Computed values

Crystal & Symmetry & System & experiment & Functional & Remark & Result \\
\hline
(001)-oriented MnP-type molybdenum monoarsenide surface & Pnma & d_slab = 9.6 Å & - & PW91 & doubtful: it includes the strain energy of another functional's geometry & surface energy σ 1.71 J m-2 \\
(001)-oriented Ge1 Si1 W1 surface & Cmcm & d_slab = 4.6 Å & - & DFT (r2SCAN) & doubtful: it includes the strain energy of another functional's geometry & surface energy σ 1.99 J m-2 \\
(001)-oriented Ge1 O4 Si1 surface & P2_1/c & d_slab = 9.3 Å & - & PBE0@PBE & - & calculated direct gap Eg,dir 5.270 eV \\
rhombohedral nickel subsulfide & - & - & formation enthalpy -216.3 kJ/mol (heazlewoodite, 298.15 K) & RPBE & doubtful: it includes the strain energy of another functional's geometry & formation energy from the elements -0.29 eV/atom \\